Computed values

When an oxygen atom occupying a fluorine lattice site (O_F) in F2HLi in R-3m, rhombohedral (1 in 16) is calculated with LDA, the net spin moment of the cell is 1 μB and the largest spin moment on one atom is 0.806 μB.

We ran MACE-MPA-0 (machine-learned potential) on O12ReU3 in Im-3m, cubic and found that its energy of formation is -2.9 eV/atom.

When GePdTi in P-62m, hexagonal is calculated with mBEEF, the energy of formation is -0.8 eV/atom.

When a (0001) slab of Cu2Mg4Ni in R-3m, rhombohedral (14.0 Å film) is calculated with HISS (remark: doubtful: it includes the strain energy of another functional's geometry), the surface energy is 0.8 J/m2.

When Pt substituting for Ag in Ba5Ag in P4/mmm (1 in 4) is calculated with r2SCAN, the density of states within about 0.4 eV of the Fermi level is 1.315 states/eV per atom.

We ran AM05 on Co substituting for Ni (12-fold site) in LaNi6Cu6 in C2/m (1 in 12) (remark: doubtful: it includes the strain energy of another functional's geometry) and found that its substitution energy is 0.6 eV.

We ran r²SCAN+rVV10 on a free-standing 2D crystal of Mn3Te8V (remark: doubtful: the moment doesn't fit the electron count, so bands are partly filled on this k-mesh) and found that its largest spin moment on one atom is 3.642 μB.

We ran PBEsol+D3 on a free-standing 2D crystal of Ga2SSe and found that its ionization energy is 5.8 eV.